| Formula | Space group | Method | Volume [Å³/atom] |
|---|---|---|---|
| SnFe<sub>3</sub>Mg<sub>4</sub>P<sub>16</sub>O<sub>48</sub> | P-1, No. 2 | r2SCAN+U | 12 |
| YFe4P2 | P42/mnm | r²SCAN | 14 |